First-principles data

Na2YBiTe2Se2 in P2/m | r2SCAN | formation energy from the elements -1.25 eV atom⁻¹
ZnY3C in #221 | PBEsol | lowest zone-center optical phonon frequency (negative if imaginary) 73.36 cm-1
Zr2TiNiSi4 in #6 | PBEsol | theoretical band gap Eg 0.00 eV
Ti2Se in #194 | optB88-vdW | formation energy from the elements -0.75 eV atom⁻¹
Sc3Pt2Al in #71 | HSE06 | average volume per atom 18.9 Å3/atom
Pt4AlGa3Ge4 in P-43m, -2% uniaxial strain along [001] | PBEsol | lowest zone-center optical phonon frequency (negative if imaginary) 80.80 cm-1
CsKO2 in #15 | PBEsol | electron band mass 0.99 mₑ
YCu2Pb in #225 | LDA | elastic stiffness c44 43.98 GPa | Poisson's ratio (Hill) 0.339 | longitudinal sound velocity vl (polycrystalline) 3.764 km/s | isotropic aggregate VS 1.856 km/s | θD^el 238.2 K